Task: estimate the PBEsol result for ordered LiAl0.25Ga0.75Se2 (I-4m2, tetragonal).
Answer: ΔH_mix relative to LiGaSe2 (P-4m2) and LiAlSe2 (P-4m2) 0.477 meV atom⁻¹

Q: What does LDA give for ordered LiAl0.75Ga0.25Se2 (I-4m2, tetragonal) (remark: doubtful: it includes the strain energy of another functional's geometry)?
A: The ΔH_mix relative to LiGaSe2 (P-4m2) and LiAlSe2 (P-4m2) is 0.386 meV atom⁻¹.